Computed values

AlIn5P6 (P3m1), neutral V_P (site 3 of 6), cell size N_atoms = 36; GGA-PBE; mean outward shift of the defect site's first shell of neighbours -0.068 Å; largest shift of a host atom 0.706 Å
Ge3C (P3m1), neutral V_Ge (site 4 of 6), cell size N_atoms = 32; GGA-PBEsol; mean outward shift of the defect site's first shell of neighbours 0.000 Å; largest shift of a host atom 2.054 Å
Zn5Mg2O7 (R3m), neutral V_O (site 6 of 7), cell size N_atoms = 42; r²SCAN; mean outward shift of the defect site's first shell of neighbours -0.131 Å; largest shift of a host atom 0.177 Å
ZrHfN2Cl2 (R3m), neutral V_Zr, cell size N_atoms = 24; PBE+D3(BJ); mean outward shift of the defect site's first shell of neighbours 0.122 Å; largest shift of a host atom 0.147 Å
HfZrO4 (Pc), neutral Hf-on-Zr antisite, 24-atom cell; GGA-PBEsol; mean outward shift of the defect site's first shell of neighbours -0.015 Å; largest shift of a host atom 0.021 Å
NiNa2O2 (P-3m1), neutral V_Ni, cell size N_atoms = 35; GGA-PBEsol; mean outward shift of the defect site's first shell of neighbours 0.241 Å; largest shift of a host atom 0.377 Å
GeSi9 (I-4), neutral Ge vacancy, 40-atom cell; GGA-PBEsol; mean outward shift of the defect site's first shell of neighbours -0.366 Å; largest shift of a host atom 0.393 Å
ordered Ge0.5Si2.5N4 (Pm), neutral V_N (site 2 of 8), cell size N_atoms = 28; GGA-PBE; mean outward shift of the defect site's first shell of neighbours -0.089 Å; largest shift of a host atom 0.218 Å
ordered Mg0.5Zn0.5O (R-3m), neutral V_Mg, cell size N_atoms = 32; GGA-PBE; mean outward shift of the defect site's first shell of neighbours 0.139 Å; largest shift of a host atom 0.168 Å
normal spinel Mg2SnO4 (Fd-3m), neutral Mg vacancy, 28-atom cell; GGA-PBEsol; mean outward shift of the defect site's first shell of neighbours 0.164 Å; largest shift of a host atom 0.198 Å
ordered Sc2Se1.5Te1.5 (P1), neutral V_Se (site 1 of 2), cell size N_atoms = 30; GGA-PBEsol; mean outward shift of the defect site's first shell of neighbours 0.517 Å; largest shift of a host atom 0.888 Å
HfZr2TiO8 (I-4), neutral Zr vacancy (4-fold site), 24-atom cell; GGA-PBE; mean outward shift of the defect site's first shell of neighbours 0.549 Å; largest shift of a host atom 1.278 Å
Si2CGe (P-4m2), neutral V_C, cell size N_atoms = 32; GGA-PBEsol; mean outward shift of the defect site's first shell of neighbours -0.211 Å; largest shift of a host atom 0.336 Å
AlLiAs2O7 (C2), neutral V_O (next to 1 Al, 1 As and 1 Li), cell size N_atoms = 33; GGA-PBE; mean outward shift of the defect site's first shell of neighbours 0.154 Å; largest shift of a host atom 0.720 Å
NbTaLi2O6 (R3), neutral Ta_Li (site 1 of 2), cell size N_atoms = 40; GGA-PBEsol; mean outward shift of the defect site's first shell of neighbours -0.058 Å; largest shift of a host atom 0.161 Å
In8PAs7 (I-42m), neutral P-on-As antisite (site 2 of 3), 32-atom cell; GGA-PBEsol; mean outward shift of the defect site's first shell of neighbours -0.062 Å; largest shift of a host atom 0.066 Å
PbAuYMg (I-4m2), neutral Mg_Pb, 32-atom simulation cell, -1% equibiaxial strain parallel to (001); GGA-PBE; mean outward shift of the defect site's first shell of neighbours -0.007 Å; largest shift of a host atom 0.295 Å
half-Heusler MnIrSb, neutral V_Ir, cell size N_atoms = 24; GGA-PBEsol; mean outward shift of the defect site's first shell of neighbours -0.137 Å; largest shift of a host atom 0.167 Å
InSc2YN4 (P2/m), neutral In_Sc (site 1 of 2), cell size N_atoms = 32; r²SCAN; mean outward shift of the defect site's first shell of neighbours 0.055 Å; largest shift of a host atom 0.072 Å
Ga3PO7 (R3m), neutral V_O (1-fold site), cell size N_atoms = 33; LDA; mean outward shift of the defect site's first shell of neighbours -0.206 Å; largest shift of a host atom 0.206 Å
ordered InP0.5As0.5 (P1), neutral In_As (site 3 of 3), cell size N_atoms = 24; GGA-PBEsol; mean outward shift of the defect site's first shell of neighbours 0.110 Å; largest shift of a host atom 0.197 Å
ordered W0.25Mo0.75Se2 (Pmm2), neutral V_Se (site 4 of 4), cell size N_atoms = 24; PBE+D3(BJ); mean outward shift of the defect site's first shell of neighbours -0.067 Å; largest shift of a host atom 0.083 Å
ordered Si0.5Ge0.25Sn0.25 (R3m), neutral Ge_Sn, cell size N_atoms = 52; GGA-PBE; mean outward shift of the defect site's first shell of neighbours -0.140 Å; largest shift of a host atom 0.142 Å
alpha-Cs3Sb2Cl9 (P321), neutral V_Sb, cell size N_atoms = 28; GGA-PBE; mean outward shift of the defect site's first shell of neighbours 0.076 Å; largest shift of a host atom 1.118 Å
Ni3Co3FeMn (R-3m), neutral Fe_Mn, cell size N_atoms = 32; GGA-PBEsol; mean outward shift of the defect site's first shell of neighbours -0.013 Å; largest shift of a host atom 0.017 Å
Ti4HfPb5O15 (Cm), neutral V_Ti (site 2 of 4), cell size N_atoms = 25; r²SCAN; mean outward shift of the defect site's first shell of neighbours 0.273 Å; largest shift of a host atom 1.309 Å
L10 CuAu, neutral V_Au, cell size N_atoms = 32; GGA-PBE; mean outward shift of the defect site's first shell of neighbours -0.060 Å; largest shift of a host atom 0.084 Å
CSi5 (P3m1), neutral Si vacancy (site 1 of 5), 24-atom cell; GGA-PBEsol; mean outward shift of the defect site's first shell of neighbours -0.379 Å; largest shift of a host atom 0.447 Å
Mo2W2S7Se (Pm), neutral W_Mo (next to 5 S and 1 Se), cell size N_atoms = 24; PBE+D3(BJ); mean outward shift of the defect site's first shell of neighbours 0.002 Å; largest shift of a host atom 0.006 Å
GaAlCu2O4 (P-3m1), neutral Cu_Ga, cell size N_atoms = 32; GGA-PBE; mean outward shift of the defect site's first shell of neighbours 0.032 Å; largest shift of a host atom 0.032 Å
Cr2WSi6 (C222), neutral Cr_W, cell size N_atoms = 36; GGA-PBEsol; mean outward shift of the defect site's first shell of neighbours -0.045 Å; largest shift of a host atom 0.055 Å
Nb3Sb (Pm-3n), neutral Nb vacancy, 32-atom cell; r²SCAN; mean outward shift of the defect site's first shell of neighbours 0.005 Å; largest shift of a host atom 0.049 Å